First-principles data

Formula & Space group & System & Theory & Remark & Result \\
\hline
zirconium(IV) silicate (ZrSiO₄) & I4₁/amd, #141 & (Hᵢ–Al_Si) defect complex, charge -1, spin 1/2, about C1 symmetry, nucleus: Si with 4 O at 1.62 to 1.63 Å, 2.98 Å from the atom with the most spin & PBEsol on HSE06 geometries & this charge is never the stable one; the isotropic part lacks core polarization & isotropic ²⁹Si hyperfine parameter A_iso -1.16 MHz; anisotropic ²⁹Si hyperfine constant b (A∥ = a + 2b) -0.27 MHz \\
bare rhodium (111) substrate & - & band of the symmetric C-H stretch of CH3 bonded to In (2 modes per cell) at the reacting site after the step InMe3 → InMe2* + Me*, cell area 1.0 nm² & DFT-PBEsol & the product may have lower forms & avg. bond length (stretching bonds) 1.101 Å \\
gaseous AsCl2 & - & name: arsenic dichloride & G0W0@ωB97X-D3(BJ)//ωB97X-D3(BJ) & not checked against measurements & electron binding energy of occupied level 7, numbered downward from the highest with degenerate levels taken together 14.4 eV; electron binding energy of occupied level 8, numbered downward from the highest with degenerate levels taken together 18.9 eV; electron binding energy of occupied level 9, numbered downward from the highest with degenerate levels taken together 19.9 eV; electron binding energy of occupied level 10, numbered downward from the highest with degenerate levels taken together 25.3 eV; electron binding energy of occupied level 11, numbered downward from the highest with degenerate levels taken together 26.3 eV \\
gaseous CoF(CO) & - & name: carbonylfluorocobalt & G0W0@ωB97X-D3(BJ)//ωB97X-D3(BJ) & not checked against measurements & electron binding energy of occupied level 7, numbered downward from the highest with degenerate levels taken together 12.9 eV; electron binding energy of occupied level 8, numbered downward from the highest with degenerate levels taken together 13.3 eV; electron binding energy of occupied level 9, numbered downward from the highest with degenerate levels taken together 13.5 eV; electron binding energy of occupied level 10, numbered downward from the highest with degenerate levels taken together 16.8 eV; electron binding energy of occupied level 11, numbered downward from the highest with degenerate levels taken together 16.9 eV; electron binding energy of occupied level 12, numbered downward from the highest with degenerate levels taken together 17.0 eV \\
reaction MoCp(CO)2(NO)* → Mo(cyclo[CCHCHCHCH])(CO)2(NO)* + H* on Mo(110) precovered with 6.8 O per nm² & - & surface cell area 1.75 nm² & harmonic transition-state theory on optB88-vdW//rev-vdW-DF2 & the same calculation in rev-vdW-DF2 missed its lab check on clean surfaces' barriers; an adsorbed state may be short-lived; the barrier may be too high, as the path starts above the reactants' lowest state; may be too fast, as any rise to the separated fragments isn't counted & base-10 logarithm of the forward reaction rate constant in s⁻¹ at 200 °C -4.3; base-10 logarithm of the forward reaction rate constant in s⁻¹ at 300 °C -1.2; base-10 logarithm of the forward reaction rate constant in s⁻¹ at 400 °C 1.1 \\
homogeneous gas-phase protolytic reaction between IrClF₅ and HCl producing IrCl₂F₄ and HF & - & - & transition-state theory with Eckart tunneling on PBE0-D3(BJ)//ωB97X-D3(BJ) & the same calculation in ωB97M-V missed its lab check on rates; one step's saddle wasn't found in DFT; strong spin-orbit coupling is left out & log10 k_HPL at 100 °C (k in cm³/molecule/s) -24.6; log10 k_HPL at 200 °C (k in cm³/molecule/s) -21.9; log10 k_HPL at 300 °C (k in cm³/molecule/s) -20.2; log10 k_HPL at 400 °C (k in cm³/molecule/s) -18.9 \\
aqueous Si–N cleavage of the SiF₃-NHSi(NH₂)₃ cluster model of SiN_x with water as the reactant and H₃PO₄ as the promoter & - & 3 additional explicit water molecules, 1 M etchant, associative pathway, not the lowest path found & r2SCAN-D4/SMD//B3LYP-D4 & this method missed its lab check; ωB97M-V's Si-N barriers are far below those from measured etch rates & overall free-energy barrier ΔG‡ (25 °C, largest climb from the reactants or any earlier minimum) 19.7 kJ mol⁻¹ \\
hafnon (hafnium(IV) silicate) & - & (N_O–F_O) defect complex, charge -1, spin 1/2, about Cs symmetry, nucleus: O with 1 Si at 1.66 Å and 2 Hf at 2.14 Å, 2.7 Å from the atom with the most spin & r2SCAN on HSE06 geometries & this charge is never the stable one & quadrupolar coupling constant χ of oxygen-17 -2.45 MHz; atomic spin population (Voronoi partitioning) 0.084 electrons \\